Calculated properties

Compound  Case  Functional  Remark  Layer-resolved hole fraction (layer 1 from the bottom, nh = 0.3×10¹³ cm⁻²)  Layer-resolved hole fraction (layer 2 from the bottom, nh = 0.3×10¹³ cm⁻²)  Layer-resolved hole fraction (layer 3 from the bottom, nh = 0.3×10¹³ cm⁻²)  Fraction of the 2DEG in layer 1 from the bottom at sheet density ns = 0.3×10¹³ cm⁻²  Fraction of the 2DEG in layer 2 from the bottom at sheet density ns = 0.3×10¹³ cm⁻²  Fraction of the 2DEG in layer 3 from the bottom at sheet density ns = 0.3×10¹³ cm⁻²
3-layer WS₂ nanosheet with mirror-symmetric AbA–BcB–AbA stacking  sites lettered from the bottom, anions in capitals, doped by two symmetric gates, carriers at 300 K, atoms held fixed  rev-vdW-DF2 with spin-orbit coupling  not checked against measurements  0.20  0.60  0.20  0.32  0.37  0.32